Computed values

Within r2SCAN meta-GGA, an O vacancy in a stack of monoclinic HfO2(010) between TiN(001) electrodes with 7.5 more O per nm² (4.4 Å from the electrode's outer plane at interface 2, in the monoclinic HfO2, at a site bonded to 3 Hf, 9.4×10¹³ per cm²) (remark: one site in one model; only its sign was checked against measurements) is found to have a change in the barrier to electrons at the gate electrode (positive when the effective work function goes up) of -0.53 eV.